When PtKCs [Pnma, no. 62] is calculated with r2SCAN meta-GGA, the density is 5.69 g/cc, the energy above the convex hull of competing phases is 74 meV per atom and the cohesive energy per atom is 2.50 eV atom⁻¹.
We ran r2SCAN meta-GGA on BaZnSb [Immm] and found that its formation enthalpy is -0.8 eV atom⁻¹.
We ran r2SCAN meta-GGA on CdBaOS [P63mc, no. 186] and found that its density is 5.17 g/cc, its energy above the convex hull of competing phases is -45 meV per atom and its cohesive energy per atom is 4.12 eV atom⁻¹.
We ran r2SCAN+rVV10 on OsSr4O6Cl [P-1, no. 2] and found that its density is 5.21 g/cc, its energy above the convex hull of competing phases is 176 meV per atom and its cohesive energy per atom is 5.34 eV atom⁻¹.
We ran r2SCAN meta-GGA on NiSiP2 [P-4m2, no. 115] and found that its formation enthalpy is -0.3 eV atom⁻¹.
When WGdP [P-62m, no. 189] is calculated with r2SCAN meta-GGA, the max. atomic moment is 6.97 μ_B, the magnetic polarization J is 1.25 T and the magnitude of the spin polarization at the Fermi level is 63 %.
When Mg2MnH7 [P-421m] is calculated with r2SCAN meta-GGA, the mean atomic volume is 7 Å³ per atom.
We ran r2SCAN+D4 on Si4H9Cl5 [P1] and found that its mean atomic volume is 19 Å³ per atom.